Simulation summary

DD-r2SCANH predicts that Zn substituting for Al (site 1 of 2) in In3AlO6 [R-3] (1 in 4) has a theoretical largest spacing between adjacent energy levels near the Fermi level of 2.920 eV, a theoretical ε(lowest unoccupied) − ε(highest occupied) of 0.000 eV, a net spin magnetization integrated over the cell of 1 μ_B and a maximum atom-resolved spin moment of 0.110 μ_B. DFT (PBEsol) predicts that RbKTlFeO4 [I-4, #82] (remark: not the ground state) has a mixing enthalpy with respect to I-4 K2TlFeO4 and I-4 Rb2TlFeO4 of 8.096 meV/atom. r2SCAN meta-GGA gives the (10-10) surface of MgIr2Sn2 [P-3m1] (11.6 Å film) a surface energy of 1.55 J/m². DFT (PBEsol) predicts that Bi substituting for Sc (8-fold site) in Sc5Si3 [P63/mcm] (3.33% Bi) has an average DOS within approximately ±0.4 eV of the Fermi level of 0.704 states/eV per atom.